DFT results

- magnesium metasilicate (MgSiO3) in Pmma, (001) surface plane: DFT-r2SCAN ionization energy 8.13 eV
- (101)-oriented TiVSb4 surface in P4/mcc: DFT-r2SCAN specific surface energy 0.75 J/m2
- BiPtTe in Pca2_1: DFT-r2SCAN volumetric mass density 11.63 g/cc, energy relative to the most stable decomposition products 12 meV atom⁻¹, atomization energy per atom 3.76 eV/atom, DOS(EF) 0.52 per eV per atom; vs observed: BiPtTe (maslovite, Pa-3): density 11.81 g/cm³ (calculated from X-ray cell)
- La5CoGa2 in Pbam: DFT-r2SCAN magnetization M 0.00 μB/atom